Crystal, Symmetry, Functional, Result
Cd2Sn2As3P, No. 42, r²SCAN, crystallographic density D_x 5.400 g/cm^3; mean nearest-neighbour distance 2.586 Å; cell parameter a 8.443 Å; unit cell dimension b 8.497 Å; c-axis length 12.31 Å; mean interatomic distance between arsenic and its 4 nearest neighbouring atoms 2.639 Å
YFe2O6, No. 162, r²SCAN, crystallographic density D_x 4.965 g/cm^3; mean nearest-neighbour distance 1.896 Å; cell parameter a 4.853 Å; c-axis length 4.864 Å; mean interatomic distance between iron and its 6 nearest neighbouring atoms 1.848 Å
Ba3Nb2SnO9, No. 164, r²SCAN, crystallographic density D_x 6.824 g/cm^3; mean nearest-neighbour distance 2.220 Å; cell parameter a 5.826 Å; c-axis length 7.123 Å; mean interatomic distance between tin and its 6 nearest neighbouring atoms 2.071 Å; mean interatomic distance between niobium and its 6 nearest neighbouring atoms 2.053 Å
Zr4Pd3PtGe4, No. 6, r²SCAN, crystallographic density D_x 9.448 g/cm^3; mean nearest-neighbour distance 2.622 Å; cell parameter a 6.704 Å; unit cell dimension b 3.970 Å; c-axis length 7.724 Å; conventional-cell β 90.21 deg
CuCoTiSe4, No. 74, r²SCAN, crystallographic density D_x 5.958 g/cm^3; mean nearest-neighbour distance 2.399 Å; cell parameter a 7.156 Å; unit cell dimension b 7.366 Å; c-axis length 10.28 Å; mean interatomic distance between titanium and its 6 nearest neighbouring atoms 2.544 Å
Ca2Pb4Te2Se3S, Pmmm, HSE06, crystallographic density D_x 6.619 g/cm^3; mean nearest-neighbour distance 3.045 Å; cell parameter a 4.358 Å; unit cell dimension b 6.260 Å; c-axis length 13.18 Å; mean interatomic distance between tellurium and its 6 nearest neighbouring atoms 3.158 Å
LiZn3Sc8Ni4, No. 139, r²SCAN, crystallographic density D_x 4.803 g/cm^3; mean nearest-neighbour distance 2.781 Å; cell parameter a 6.441 Å; c-axis length 13.29 Å; mean interatomic distance between lithium and its 12 nearest neighbouring atoms 3.011 Å; mean interatomic distance between zinc and its 12 nearest neighbouring atoms 3.004 Å
Ca3MgF8, No. 71, HSE06, crystallographic density D_x 2.792 g/cm^3; mean nearest-neighbour distance 2.107 Å; cell parameter a 6.873 Å; unit cell dimension b 7.155 Å; c-axis length 7.171 Å; mean interatomic distance between magnesium and its 6 nearest neighbouring atoms 2.048 Å
Mg2CdO3, C2/c, PBEsol, crystallographic density D_x 5.404 g/cm^3; mean nearest-neighbour distance 2.114 Å; cell parameter a 5.422 Å; unit cell dimension b 9.363 Å; c-axis length 5.374 Å; conventional-cell β 109.6 deg
TaMo5Mn2Ru4, No. 107, r²SCAN, crystallographic density D_x 11.34 g/cm^3; mean nearest-neighbour distance 2.624 Å; cell parameter a 4.061 Å; c-axis length 20.87 Å; mean interatomic distance between tantalum and its 14 nearest neighbouring atoms 2.836 Å; mean interatomic distance between molybdenum and its 14 nearest neighbouring atoms 2.848 Å
Ag3Zn6Ga2BO12, No. 23, r²SCAN, crystallographic density D_x 6.166 g/cm^3; mean nearest-neighbour distance 1.866 Å; cell parameter a 4.822 Å; unit cell dimension b 8.236 Å; c-axis length 14.35 Å; mean interatomic distance between boron and its 4 nearest neighbouring atoms 1.495 Å
Y3Al3In2N8, No. 10, PBEsol, crystallographic density D_x 5.936 g/cm^3; mean nearest-neighbour distance 2.109 Å; cell parameter a 5.598 Å; unit cell dimension b 3.230 Å; c-axis length 10.77 Å; conventional-cell β 98.14 deg
Ta2Nb3Ge, Cmmm, r²SCAN, crystallographic density D_x 11.28 g/cm^3; mean nearest-neighbour distance 2.807 Å; cell parameter a 4.480 Å; unit cell dimension b 13.54 Å; c-axis length 3.464 Å; mean interatomic distance between niobium and its 8 nearest neighbouring atoms 2.838 Å
Na3GaH6, No. 225, HSE06, crystallographic density D_x 2.047 g/cm^3; mean nearest-neighbour distance 1.996 Å; cell parameter a 7.773 Å; mean interatomic distance between sodium and its 6 nearest neighbouring atoms 2.545 Å
Fe2Co2Pd4As3P, Fmm2, r²SCAN, crystallographic density D_x 9.336 g/cm^3; mean nearest-neighbour distance 2.280 Å; cell parameter a 7.327 Å; unit cell dimension b 7.377 Å; c-axis length 11.99 Å; mean interatomic distance between phosphorus and its 5 nearest neighbouring atoms 2.207 Å
La2YIn3SeS5, No. 8, HSE06, crystallographic density D_x 4.631 g/cm^3; mean nearest-neighbour distance 2.888 Å; cell parameter a 7.255 Å; unit cell dimension b 12.52 Å; c-axis length 7.877 Å; conventional-cell β 107.6 deg